| compound | space group | system | theory | remark | result |
|---|---|---|---|---|---|
| tetragonal TiRuRhZn | P4mm | (1 1 0) slab, 8.6 Å film | r2SCAN | - | γ_surf 2.2 J m-2 |
| orthorhombic PtNi₄CuAl₄ | Amm2 | (0 1 0) slab, 7.6 Å film | r2SCAN | - | work function Φ 4.8 eV |
| rhombohedral TaNb₂WC₄ | R3m | (11-20) slab, 7.8 Å film | r2SCAN | - | γ_surf 3.1 J m-2 |
| trigonal Cd₂ZnSeTe₂ | P3m1 | - | HSE06 | - | calculated largest spacing between adjacent energy levels near the Fermi level 0.990 eV; calculated E_gap (HOMO-LUMO) 0.990 eV |
| tetragonal Mg₂Pt₉Ag | P4/mmm | Au(Mg) defect, 1 in 8 | r2SCAN | - | energy of substitution 2.8 eV |
| monoclinic InGa₇Se₄S₄ | Pm | V(Se)⁰ defect (site 2 of 4), 32-atom cell, from the pure elements | optB88-vdW | doubtful: it includes the strain energy of another functional's geometry | defect formation energy 2.5 eV |
| orthorhombic Hf₂TiMoN₂ | Amm2 | C(N) defect (next to 4 Hf, 1 Mo and 1 Ti), 1 in 8 | PBEsol | - | mean density of states in a window of roughly ±0.4 eV centred on E_F 0.535 states/eV per atom |
| triclinic Hf₂NbWC₃ | P-1 | - | TM | doubtful: it includes the strain energy of another functional's geometry | ΔH_mix relative to Hf₂W₂C₃ (C2/m) and Hf₂Nb₂C₃ (C2/m) -3.451 meV/atom |